Simulation summary

Formula & Case & Method & Remark & Result \\
\hline
Pca2_1 Hf0.5Zr0.5O2 (011) slab in vacuum (8 cation layers) & polar axis c, Hf and Zr in alternate planes, with 1 × (OH⁻ added on the positive face and H⁺ added on the negative face) per 37 Å² cell & HSE06 on r²SCAN+rVV10 geometries & not checked against measurements; sensitive to the arrangement of H; the k-mesh can miss a band edge & bulk-referenced electron affinity (positive polarization face) 2.52 eV; electron affinity χ of the negatively poled surface, referenced to the bulk conduction band minimum 1.09 eV \\
a free-standing (112) film of 8 cation layers cut from tetragonal (P42/nmc) HfO2 & indexed on a 3.6 × 3.6 × 5.2 Å cell, with 2 H2O taken up on each face per 36 Å² cell & one-shot HSE06 on r²SCAN+rVV10 orbitals and geometries & not checked against measurements; it may have no barrier to the lower form; sensitive to the arrangement of H; only metastable; the k-mesh can miss a band edge & electron affinity (EA) based on the bulk conduction band edge, averaged over the top and bottom surfaces 0.86 eV \\
substrate-free ZrO2 film 8 cation layers thick, cut parallel to the (100) plane of the tetragonal P42/nmc crystal & indexed on a 3.6 × 3.6 × 5.2 Å cell, with 1 × (O replaced by 2 F) on each face per 37 Å² cell & one-shot HSE06 on r²SCAN+rVV10 orbitals and geometries & not checked against measurements; it may have no barrier to the lower form; only metastable; the k-mesh can miss a band edge & electron affinity (EA) based on the bulk conduction band edge, averaged over the top and bottom surfaces 3.21 eV \\